Within DFT-PBEsol, a nanosheet of ZrSe3 (zirconium triselenide) (biaxial in-plane strain ε = +1.2%) is found to have an electron affinity χ of 4.94 eV.

A nanosheet of Ge2Bi2Se5 (biaxial in-plane strain ε = +1%) was studied in DFT (LDA), where its electron affinity χ equals 5.23 eV.